[HSE06+D3] triclinic AlBrI2 (P-1, #2): volume = 43 Å³/atom